Within GGA-PBE, the (100) surface of GaPO4 (space group I-4) (9.9 Å film) is found to have an electron affinity χ of 5.13 eV.
The (110) surface plane of orthorhombic Ta$_2$O$_5$ (space group Cmmm) (11.1 Å film) was studied in DFT-LDA, where its electron affinity χ equals 4.50 eV. When Ta2O5 (phase not stated) is measured, the electron affinity is 3.3 eV.
Within DFT-LDA, a 2D sheet of monoclinic WMoS$_2$Se$_2$ (space group Cm) (2 layers) (remark: doubtful) is found to have an electron affinity χ of 4.36 eV.
The (010) surface plane of monoclinic Ge$_5$S$_2$Te$_3$ (space group Cm) (8.0 Å film) was studied in HSE06@PBE, where its electron affinity χ equals 3.79 eV.
A 2D sheet of r-BN (1 layer) was studied in r2SCAN meta-GGA, where its electron affinity χ equals 0.81 eV. Experiment gives BN (cubic, F-43m) an electron affinity of -0.3 eV.
The (010) surface plane of orthorhombic BaSrZn$_2$O$_2$S$_2$ (space group Amm2) (7.7 Å film) was studied in GGA-PBE, where its electron affinity χ equals 1.87 eV.
Within PBE+D3, the (111) surface plane of Ge (19.7 Å film, hydrogen-capped) is found to have an electron affinity χ of 4.09 eV.
Within r2SCAN meta-GGA, the (001) surface plane of cubic RbBH$_4$ (space group F$\bar{4}$3m) (7.0 Å film) is found to have an electron affinity χ of 0.52 eV.